Computed values

* monoclinic BaPu(AsO4)2 [C2/m]: DFT (r2SCAN) electron density of states mass 16 m_e, effective density of conduction states at 300 K 1.6e+21 per cm³, distance to the next conduction band of its spin 0.43 eV, distance to the conduction bottom of the other spin 0.93 eV, hole mass 7.0 m_e, hole density of states mass 4.0 m_e
* beta-NaOH·4H2O: r²SCAN+rVV10 electron density of states mass 0.53 m_e, effective density of conduction states at 300 K 9.7e+18 per cm³, distance to the next conduction band 0.63 eV, hole mass 19 m_e, hole density of states mass 19 m_e, effective density of valence states at 300 K 2.1e+21 per cm³
* monoclinic Ba2(O2)F2 [C2/m]: DFT (r2SCAN) electron density of states mass 0.99 m_e, effective density of conduction states at 300 K 2.5e+19 per cm³, distance to the next conduction band 0.81 eV, hole mass 3.6 m_e, hole density of states mass 13 m_e, effective density of valence states at 300 K 1.2e+21 per cm³
* Cu(O2)(SeO3) [P212121]: DFT (r2SCAN) electron density of states mass 9.7 m_e, effective density of conduction states at 300 K 7.6e+20 per cm³, distance to the next conduction band of its spin 0.00 eV, hole mass 7.3 m_e, hole density of states mass 13 m_e, effective density of valence states at 300 K 1.2e+21 per cm³
* tetragonal BaCaHg2F8 [I-4m2]: DFT (r2SCAN) electron density of states mass 0.56 m_e, effective density of conduction states at 300 K 1e+19 per cm³, distance to the next conduction band 2.41 eV, hole mass 6.4 m_e, hole density of states mass 8.3 m_e, effective density of valence states at 300 K 6e+20 per cm³
* trigonal RbAgGeF6 [P312]: DFT (r2SCAN) electron density of states mass 0.65 m_e, effective density of conduction states at 300 K 1.3e+19 per cm³, distance to the next conduction band 3.67 eV, hole mass 48 m_e, hole density of states mass 37 m_e, effective density of valence states at 300 K 5.6e+21 per cm³
* YO [P-3m1]: r²SCAN+rVV10 electron density of states mass 2.0 m_e, effective density of conduction states at 300 K 7.1e+19 per cm³, distance to the next conduction band 0.70 eV, hole mass 2.0 m_e, hole density of states mass 8.4 m_e, effective density of valence states at 300 K 6.1e+20 per cm³
* tetragonal KNa2Zn2F7 [I4/mmm]: DFT (r2SCAN) electron density of states mass 0.51 m_e, effective density of conduction states at 300 K 9.2e+18 per cm³, distance to the next conduction band 1.57 eV, hole mass 2.2 m_e, hole density of states mass 7.6 m_e, effective density of valence states at 300 K 5.3e+20 per cm³
* CuAuSe4 [P21/m]: DFT (r2SCAN) electron density of states mass 0.61 m_e, effective density of conduction states at 300 K 1.2e+19 per cm³, distance to the next conduction band 0.84 eV, hole mass 0.57 m_e, hole density of states mass 0.91 m_e, effective density of valence states at 300 K 2.2e+19 per cm³
* rhombohedral TlAsO3 [R-3]: r²SCAN+rVV10 electron density of states mass 3.3 m_e, effective density of conduction states at 300 K 1.5e+20 per cm³, distance to the next conduction band 1.14 eV, hole mass 0.52 m_e, hole density of states mass 0.60 m_e, effective density of valence states at 300 K 1.2e+19 per cm³
* monoclinic BaYFe4O7 [P2_1]: r²SCAN+U electron density of states mass 13 m_e, effective density of conduction states at 300 K 1.2e+21 per cm³, distance to the next conduction band of its spin 0.00 eV, distance to the conduction bottom of the other spin 0.20 eV, hole mass 33 m_e, hole density of states mass 14 m_e
* Lu2TiO5 [Pnma]: DFT (r2SCAN) electron density of states mass 6.1 m_e, effective density of conduction states at 300 K 3.7e+20 per cm³, distance to the next conduction band 0.00 eV, hole mass 2.0 m_e, hole density of states mass 3.0 m_e, effective density of valence states at 300 K 1.3e+20 per cm³
* triclinic C28H10F10 [P-1]: r²SCAN+rVV10 electron density of states mass 4.4 m_e, effective density of conduction states at 300 K 2.3e+20 per cm³, distance to the next conduction band 0.30 eV, hole mass 6.2 m_e, hole density of states mass 7.7 m_e, effective density of valence states at 300 K 5.4e+20 per cm³
* trigonal Th2PuO6 [P-3m1]: DFT (r2SCAN) electron density of states mass 20 m_e, effective density of conduction states at 300 K 2.2e+21 per cm³, distance to the next conduction band of its spin 0.00 eV, hole mass 23 m_e, hole density of states mass 12 m_e, effective density of valence states at 300 K 1.1e+21 per cm³
* orthorhombic lanthanum tungsten nitride [Ama2]: DFT (r2SCAN) electron density of states mass 0.53 m_e, effective density of conduction states at 300 K 9.6e+18 per cm³, distance to the next conduction band 1.25 eV, hole mass 1.2 m_e, hole density of states mass 4.6 m_e, effective density of valence states at 300 K 2.5e+20 per cm³
* TlAgF4 [Cmmm]: DFT (r2SCAN) electron density of states mass 0.56 m_e, effective density of conduction states at 300 K 1.1e+19 per cm³, hole mass 5.9 m_e, hole density of states mass 14 m_e, effective density of valence states at 300 K 1.3e+21 per cm³, distance to the next valence band 0.05 eV
* rhombohedral ordered Mg0.5Zn0.5O [R-3m]: DFT (r2SCAN) electron density of states mass 0.30 m_e, effective density of conduction states at 300 K 4.2e+18 per cm³, distance to the next conduction band 3.92 eV, hole mass 2.2 m_e, hole density of states mass 4.0 m_e, effective density of valence states at 300 K 2e+20 per cm³
* monoclinic Ag3ZrCl7 [Cm]: r²SCAN+rVV10 electron density of states mass 3.2 m_e, effective density of conduction states at 300 K 1.5e+20 per cm³, distance to the next conduction band 0.14 eV, hole mass 3.7 m_e, hole density of states mass 5.8 m_e, effective density of valence states at 300 K 3.5e+20 per cm³
* tetragonal EuBiV2O8 [I-4m2]: DFT (r2SCAN) electron density of states mass 22 m_e, effective density of conduction states at 300 K 2.5e+21 per cm³, distance to the next conduction band of its spin 2.74 eV, hole mass 1.8 m_e, hole density of states mass 2.8 m_e, effective density of valence states at 300 K 1.2e+20 per cm³
* cubic AgHfF6 [Fm-3m]: DFT (r2SCAN) electron density of states mass 1.1 m_e, effective density of conduction states at 300 K 2.9e+19 per cm³, hole mass 1.3 m_e, hole density of states mass 4.2 m_e, effective density of valence states at 300 K 2.1e+20 per cm³, distance to the next valence band of its spin 1.18 eV
* monoclinic CsAlP2Se4S3 [C2]: r²SCAN+rVV10 electron density of states mass 4.1 m_e, effective density of conduction states at 300 K 2.1e+20 per cm³, distance to the next conduction band 0.23 eV, hole mass 3.7 m_e, hole density of states mass 4.4 m_e, effective density of valence states at 300 K 2.3e+20 per cm³
* monoclinic InAl2Sb3 [Cc]: r²SCAN+rVV10 electron density of states mass 0.74 m_e, effective density of conduction states at 300 K 1.6e+19 per cm³, distance to the next conduction band 0.01 eV, hole mass 0.39 m_e, hole density of states mass 1.2 m_e, effective density of valence states at 300 K 3.1e+19 per cm³
* SrPtO3 [P63mc]: DFT (r2SCAN) electron density of states mass 8.7 m_e, effective density of conduction states at 300 K 6.5e+20 per cm³, distance to the next conduction band 0.00 eV, hole mass 2.4 m_e, hole density of states mass 5.2 m_e, effective density of valence states at 300 K 3e+20 per cm³
* orthorhombic lanthanum disulphide: DFT (r2SCAN) electron density of states mass 0.45 m_e, effective density of conduction states at 300 K 7.6e+18 per cm³, distance to the next conduction band 0.31 eV, hole mass 0.80 m_e, hole density of states mass 2.6 m_e, effective density of valence states at 300 K 1.1e+20 per cm³
* cubic CeRhTe [F-43m]: DFT (r2SCAN) electron density of states mass 2.6 m_e, effective density of conduction states at 300 K 1.1e+20 per cm³, distance to the next conduction band of its spin 0.00 eV, distance to the conduction bottom of the other spin 0.01 eV, hole mass 3.3 m_e, hole density of states mass 9.2 m_e
* monoclinic RbSi3BO8 [C2]: DFT (r2SCAN) electron density of states mass 0.50 m_e, effective density of conduction states at 300 K 9e+18 per cm³, distance to the next conduction band 2.12 eV, hole mass 6.6 m_e, hole density of states mass 8.8 m_e, effective density of valence states at 300 K 6.6e+20 per cm³
* tetragonal Na2BeGeSe4 [I-4]: DFT (r2SCAN) electron density of states mass 1.9 m_e, effective density of conduction states at 300 K 6.8e+19 per cm³, distance to the next conduction band 1.56 eV, hole mass 0.66 m_e, hole density of states mass 0.67 m_e, effective density of valence states at 300 K 1.4e+19 per cm³
* monoclinic InVSbO6 [C2/c]: r²SCAN+U electron density of states mass 3.4 m_e, effective density of conduction states at 300 K 1.6e+20 per cm³, distance to the next conduction band of its spin 0.04 eV, distance to the conduction bottom of the other spin 0.70 eV, hole mass 6.0 m_e, hole density of states mass 5.8 m_e
* K3(CO3)F [R-3c]: DFT (r2SCAN) electron density of states mass 0.58 m_e, effective density of conduction states at 300 K 1.1e+19 per cm³, distance to the next conduction band 1.47 eV, hole mass 9.2 m_e, hole density of states mass 7.0 m_e, effective density of valence states at 300 K 4.6e+20 per cm³
* rhombohedral Ta2Ru3Sn2 [R3m]: DFT (r2SCAN) electron density of states mass 0.74 m_e, effective density of conduction states at 300 K 1.6e+19 per cm³, distance to the next conduction band 0.57 eV, hole mass 0.68 m_e, hole density of states mass 1.2 m_e, effective density of valence states at 300 K 3.5e+19 per cm³
* tetragonal Cs2NiSF6 [I4/mmm]: r²SCAN+U electron density of states mass 6.6 m_e, effective density of conduction states at 300 K 4.3e+20 per cm³, distance to the next conduction band of its spin 0.11 eV, hole mass 31 m_e, hole density of states mass 29 m_e, effective density of valence states at 300 K 4e+21 per cm³
* LiGd4AuO8 [Cmmm]: DFT (r2SCAN) electron density of states mass 3.5 m_e, effective density of conduction states at 300 K 1.7e+20 per cm³, distance to the next conduction band of its spin 2.01 eV, hole mass 2.5 m_e, hole density of states mass 4.9 m_e, effective density of valence states at 300 K 2.7e+20 per cm³